Simulation summary

Formula, Space group, Case, Method, Remark, Result
hexagonal InN, "P6₃mc, no. 186", "basal Shockley partial with an angle of 30° between its Burgers vector and line direction, Burgers vector 1/3⟨1-100⟩, line along ⟨11-20⟩, glide plane (0001), core structure: glide set, unreconstructed, dipole array with cores 17 Å apart", LAK on r2SCAN geometries, "the same calculation in HSE06 missed its lab check; the cell has little or no gap, so it may not be converged; bands overlap or are partly filled", "HOMO position above bulk Ev, both cores considered, bulk bandgap 0.23 eV 0.88 eV; LUMO energy above the bulk valence-band edge, both cores considered, with a bulk bandgap of 0.23 eV 0.94 eV"
cubic AlP, "F4̄3m, no. 216", "30° partial dislocation of Shockley type, Burgers vector 1/6⟨112⟩, line along ⟨110⟩, glide plane (111), core structure: glide set, with its core atoms paired along the line, dipole array with cores 19 Å apart", dielectric-dependent r2SCAN hybrid on r2SCAN geometries, the same calculation in HSE06 missed its lab check, "HOMO position above bulk Ev, both cores considered, bulk bandgap 2.58 eV 1.10 eV; LUMO energy above the bulk valence-band edge, both cores considered, with a bulk bandgap of 2.58 eV 2.55 eV"
cubic BP, "F4̄3m, no. 216", "30° partial dislocation of Shockley type, Burgers vector 1/6⟨112⟩, line along ⟨110⟩, glide plane (111), core structure: shuffle set, without the glide set's core column, dipole array with cores 15 Å apart", HSE06 on r2SCAN geometries, this method missed its lab check, "HOMO position above bulk Ev, both cores considered, bulk bandgap 1.96 eV 0.42 eV; LUMO energy above the bulk valence-band edge, both cores considered, with a bulk bandgap of 1.96 eV 1.10 eV"
BAs, F-43m, "perfect screw dislocation, Burgers vector 1/2⟨110⟩, line along ⟨110⟩, core structure: glide set, reconstructed with a double period, dipole array with cores 17 Å apart", r2SCAN meta-GGA, the same calculation in HSE06 missed its lab check, "energy of the highest occupied state above the bulk valence band maximum, for a bulk band gap of 1.4 eV 0.13 eV; LUMO energy above the bulk valence-band edge, with a bulk bandgap of 1.4 eV 0.82 eV"
cubic GaAs, "F4̄3m, no. 216", "pure-edge Lomer dislocation with b = a/2⟨110⟩, Burgers vector 1/2⟨110⟩, line along ⟨110⟩, glide plane (001), core structure: 5/7 ring, dipole array with cores 20 Å apart", r2SCAN meta-GGA, the same calculation in HSE06 missed its lab check; the crystal between the cell's cores is strongly sheared, "HOMO position above bulk Ev, both cores considered, bulk bandgap 0.96 eV 0.24 eV; LUMO energy above the bulk valence-band edge, both cores considered, with a bulk bandgap of 0.96 eV 0.36 eV"
C, Fd-3m, "Lomer edge dislocation, Burgers vector 1/2⟨110⟩, line along ⟨110⟩, glide plane (001), core structure: 5/7 ring, dipole array with cores 12 Å apart", HSE06 on r2SCAN geometries, this method missed its lab check; the crystal between the cell's cores is strongly sheared, "energy of the highest occupied state above the bulk valence band maximum, for a bulk band gap of 5.29 eV 0.03 eV; LUMO energy above the bulk valence-band edge, with a bulk bandgap of 5.29 eV 4.49 eV"
cubic Ge, "Fd3̄m, no. 227", "60° perfect dislocation, Burgers vector 1/2⟨110⟩, line along ⟨110⟩, glide plane (111), core structure: glide set, with a 5/7 ring and a single period, dipole array with cores 20 Å apart", r2SCAN meta-GGA, "the same calculation in HSE06 missed its lab check; the cell has little or no gap, so it may not be converged; bands overlap or are partly filled", "energy of the highest occupied state above the bulk valence band maximum, for a bulk band gap of 0.34 eV 0.04 eV; LUMO energy above the bulk valence-band edge, with a bulk bandgap of 0.34 eV 0.03 eV"
cubic Si, "Fd3̄m, no. 227", "screw-oriented perfect dislocation, Burgers vector 1/2⟨110⟩, line along ⟨110⟩, core structure: glide set, reconstructed with a double period, dipole array with cores 19 Å apart", HSE06 on r2SCAN geometries, this method missed its lab check, "energy of the highest occupied state above the bulk valence band maximum, for a bulk band gap of 1.15 eV 0.22 eV; LUMO energy above the bulk valence-band edge, with a bulk bandgap of 1.15 eV 0.94 eV"
cubic ZnTe, "F4̄3m, no. 216", "60° perfect dislocation, b = 1/2⟨110⟩, line direction ⟨110⟩, slip plane (111), lowest-energy core found, periodic dislocation dipole, core separation 20 Å", HSE06 on r2SCAN geometries, this method missed its lab check, "HOMO position above bulk Ev, both cores considered, bulk bandgap 2.24 eV 0.50 eV; LUMO energy above the bulk valence-band edge, both cores considered, with a bulk bandgap of 2.24 eV 1.96 eV"
cubic ZnS, "F4̄3m, no. 216", "Frank partial at the edge of an interstitial-type faulted loop, Burgers vector b = 1/3⟨111⟩, dislocation line ∥ ⟨110⟩, stacking fault plane (111), most stable core found, periodic dipole array, core–core distance 19 Å", dielectric-dependent r2SCAN hybrid on r2SCAN geometries, the same calculation in HSE06 missed its lab check, "HOMO position above bulk Ev, both cores considered, bulk bandgap 3.95 eV 0.98 eV; LUMO energy above the bulk valence-band edge, both cores considered, with a bulk bandgap of 3.95 eV 3.68 eV"
cubic CdTe, "F4̄3m, no. 216", "screw-oriented perfect dislocation, Burgers vector 1/2⟨110⟩, line along ⟨110⟩, core structure: shuffle set, in the middle of a six-membered ring, dipole array with cores 23 Å apart", dielectric-dependent r2SCAN hybrid on r2SCAN geometries, the same calculation in HSE06 missed its lab check, "energy of the highest occupied state above the bulk valence band maximum, for a bulk band gap of 1.82 eV 0.13 eV; LUMO energy above the bulk valence-band edge, with a bulk bandgap of 1.82 eV 1.70 eV"
cubic InP, "F4̄3m, no. 216", "vacancy-type Frank partial dislocation, Burgers vector b = 1/3⟨111⟩, dislocation line ∥ ⟨110⟩, stacking fault plane (111), most stable core found, periodic dipole array, core–core distance 18 Å", dielectric-dependent r2SCAN hybrid on r2SCAN geometries, the same calculation in HSE06 missed its lab check, "HOMO position above bulk Ev, both cores considered, bulk bandgap 1.5 eV 0.12 eV; LUMO energy above the bulk valence-band edge, both cores considered, with a bulk bandgap of 1.5 eV 1.48 eV"
hexagonal GaN, "P6₃mc, no. 186", "perfect 1/3⟨11-20⟩ basal screw dislocation, Burgers vector 1/3⟨11-20⟩, line along ⟨11-20⟩, core structure: glide set, reconstructed with a double period, dipole array with cores 16 Å apart", dielectric-dependent r2SCAN hybrid on r2SCAN geometries, the same calculation in HSE06 missed its lab check, "energy of the highest occupied state above the bulk valence band maximum, for a bulk band gap of 3.7 eV 0.86 eV; LUMO energy above the bulk valence-band edge, with a bulk bandgap of 3.7 eV 3.66 eV"